Calculated properties

| Compound | System | Theory | Remark | Quadrupole coupling C_Q of ¹⁷O [MHz] |
|---|---|---|---|---|
| amorphous InGaZnO₄ quenched at 3 K/ps | O atom (bonded to 1 In, 1 Ga and 1 Zn; 3.89 Å from the defect) at interstitial H (charge +1; as a hydroxyl; nearest metals Zn at 2.4 Å, Zn at 2.5 Å, In at 2.7 Å, Ga at 2.7 Å and Zn at 2.8 Å) | HSE06 on r²SCAN geometries | such values missed their lab check; a learned potential made the glass; includes a lasting rearrangement of the glass | 5.35 |